Compound; Symmetry; Method; Heat of formation [eV per atom]
Zr2AlC; R-3m; PET-MAD-S 1.6 (machine-learned potential); -0.76
BAl3P3Sb; P3m1; GGA-PBEsol; -0.11